First-principles data

At the ωB97X-D3(BJ) level, gaseous InCpMe⁺ (singlet, cation of: (cyclopentadienyl)(methyl)indium) shows a shortest In–C bond length (central atom to ligand) of 2.091 Å, a longest In(center)–C(ligand) distance of 2.364 Å and a C–In–Cp bond angle of 179 degrees. At the DFT (r2SCAN) level, an In atom (bonded to 5 O; 3.03 Å from the defect) at interstitial H (charge -1; as H on metal; nearest metals Zn at 1.7 Å, Ga at 1.9 Å, In at 3.0 Å, In at 3.3 Å and Zn at 3.4 Å) in amorphous InGaZnO4 (remark: such values missed their lab check, which had only other elements; a learned potential made the glass; usually not the lowest form at this charge) shows a ¹¹⁵In NMR quadrupolar coupling parameter C_Q of 211 MHz and an asymmetry η_Q of the quadrupole coupling tensor of 0.73. At the ωB97X-D3(BJ) level, gaseous GeH3I⁻ (doublet, anion of: iodogermane) shows a shortest Ge–H bond length (central atom to ligand) of 1.560 Å, a longest Ge(center)–H(ligand) distance of 1.593 Å, a r(Ge-I) of 3.050 Å, a smallest hydrogen–germanium–hydrogen angle of 102 degrees, a maximum H-Ge-H angle of 104 degrees and a smallest H–Ge–I bond angle of 99 degrees. At the harmonic transition-state theory on optB88-vdW//rev-vdW-DF2 level, the reaction CH2CHCH2* + O* → CH2CHCH* + OH* on Ir(211) (remark: the same calculation in rev-vdW-DF2 missed its lab check on barriers) shows a 200 °C forward rate constant per site at unit coverages, log10(k/s⁻¹) of -4.7, a 300 °C forward rate constant per site at unit coverages, log10(k/s⁻¹) of -1.6, a 400 °C forward rate constant per site at unit coverages, log10(k/s⁻¹) of 0.5 and a log10 of the reverse rate constant in s⁻¹ at 300 °C, per site at unit coverages of 0.9.